Computed values

According to B3LYP, GaN has a calculated E_g of 3.2 eV. As measured, it has a band gap of 3.4 eV (wurtzite, at Γ).

At the HSE06+D3(BJ) level, MgZnSSe (P3m1) shows a calculated E_g of 2.9 eV.

According to PBEsol, MgZnO2 (R3m) (biaxial ε_∥ = +0.8%, (0001) plane) has a calculated E_g of 1.6 eV. When Mg0.5Zn0.5O (alloy) is measured, the band gap is 4.5 eV (film).

At the HSE06@PBE level, Sn2SiS4 (P21/c) (ε = +4.5% along [010], all other strain components zero) shows a calculated E_g of 2.7 eV. In the lab, unstrained Sn2SiS4 (monoclinic, P21/c) shows a band gap of 2.0 eV.